[r²SCAN] a-InGaZnO4 cooled at a rate of 270 × 10¹² K/s, Zn atom (bonded to 4 O; 3.94 Å from the defect) at an O vacancy holding one H (charge -1; as H on metal; the missing O was bonded to 2 In and 2 Zn; nearest metals Zn at 1.9 Å, In at 2.0 Å, In at 2.5 Å, Zn at 2.8 Å and In at 3.5 Å) (remark: such values missed their lab check; a learned potential made the glass; metals trap two of the electrons, and in HSE06 such forms are almost never as stable as charge +1; includes a lasting rearrangement of the glass): ⁶⁷Zn quadrupolar coupling constant C_Q = 23.7 MHz, asymmetry parameter η of the electric field gradient tensor = 0.60